Q: What does LDA give for CdSiPSb (space group I2$_1$2$_1$2$_1$)?
A: The electron effective mass is 0.10 m_e.

Task: estimate the optB86b-vdW result for LaIBr2 (space group Cmc21).
Answer: electron effective mass 2.12 m_e

Q: What does PBEsol give for Mg$_2$Zn$_3$S$_4$Se (space group Imm2)?
A: The electron effective mass is 0.18 m_e.

Q: What does r²SCAN give for BaCa2PBi (space group P4mm)?
A: The electron effective mass is 0.24 m_e.